According to HSE, the As_{Sb} defect (site 8 of 8) in ordered In0.125Ga0.875Sb (Cm) (1/24 substitution) has a substitution energy of -0.20 eV.
At the rev-vdW-DF2 level, the Mo_{Zr} defect in Hf2S2Se4Zr (P3m1) (1/4 substitution) (remark: doubtful) shows a substitution energy of 3.59 eV.
At the MACE-MPA-0+D3(BJ) (machine-learned potential) level, the Ir_{Ta} defect in cubic perovskite KO3Ta (1/7 substitution) shows a substitution energy of 8.49 eV.
According to r²SCAN, a vanadium dopant on a Ga site in D019 GaMn3 (P63/mmc) (1/6 substitution) (remark: not the ground state; doubtful) has a substitution energy of 0.09 eV.